Computed values

body-centered tetragonal zinc(II) oxide / SevenNet-l3i5+D3(BJ) (machine-learned potential) / formation energy: -1.41 eV per atom [experiment: ZnO (zincite, P63mc): formation enthalpy -83.7 kcal/mol (298 K)]
monoclinic AlIn₅N₃Sb₃ (Pm) / DFT-r2SCAN (remark: doubtful: it includes the strain energy of another functional's geometry) / formation energy: -0.01 eV per atom